{"formula": "antiparallel bilayer of MoSi2N4 midway between AbBcBbA BaAcAaB and AbBcBbA CbBaBbC stacking", "case": "sites lettered from the bottom, anions in capitals", "xc": "DFT (LDA)", "remark": "not checked against measurements", "energy relative to AbBcBbA BaAcAaB stacking [meV per unit cell]": 31.46, "interlayer spacing between the facing atomic planes [Å]": 3.113}